Computed values

Task: estimate the the study of a defect (r²SCAN+rVV10, against HSE06's band edges) result for H_i in spinel MgAl2S4.
Answer: defect formation energy for a midgap Fermi level, minimized over the allowed atomic chemical potentials 1.73 eV

Task: estimate the band alignment (HSE06, as a correction to r²SCAN+rVV10) result for the (01-1) facet of triclinic BeInF5 (No. 2) (against: InP).
Answer: HSE06 conduction band offset relative to InP for the most stable surface -0.36 eV, HSE06 hole injection barrier from InP at the lowest-energy surface 6.67 eV and minimum band offset relative to InP (HSE06) -0.36 eV

Task: estimate the r²SCAN result for cubic Ge6XeO12 (No. 217).
Answer: magnetic moment 0.0 Bohr magnetons per atom

Task: estimate the r²SCAN result for orthorhombic BaAl2S4 (No. 66).
Answer: crystallographic density Dx 2.94 g/cm^3, signed distance to the hull of all other phases (positive above) -44 meV/atom and E_coh 4.74 eV per atom

Task: estimate the PBEsol, at the excited state's structure result for hexagonal SrYSi4N7 (No. 186).
Answer: depth of the Ce³⁺ 5d level below the conduction band minimum 0.33 eV

Task: estimate the VASP (RPBE) result for Pd3Ag-coated palladium (111) at 50 °C under a strain of −2%.
Answer: d-band centre (εd) -1.59 eV, min. ΔEex with the 2nd layer 0.20 eV, adsorption energy (ΔE_ads) for CO -1.62 eV and CO surface coverage 0.50 ML

Q: What does HSE06+D3 give for rhombohedral CsSbO3 (No. 148)?
A: The volume is 18 Å3/atom.

Q: What does r²SCAN give for Si: silicon with 1 As added and 3 Si removed, in charge state −2, structure b84e03?
A: The total energy change from the initial state is -0.68 eV.

Task: estimate the r²SCAN result for rock-salt LaO (Fm-3m).
Answer: formation energy -3.1 eV per atom

Q: What does r²SCAN give for orthorhombic ZrTiSi3Sb (No. 63)?
A: The magnetic moment is 0.0 Bohr magnetons per atom.

Task: estimate the r²SCAN result for monoclinic Tl2Sr3Pb2F12 (No. 12).
Answer: crystallographic density Dx 6.18 g/cm^3, signed distance to the hull of all other phases (positive above) 23 meV/atom and E_coh 4.54 eV per atom

Task: estimate the r²SCAN+rVV10 result for monoclinic Cs2CaBr6 (No. 10).
Answer: formation energy -1.7 eV per atom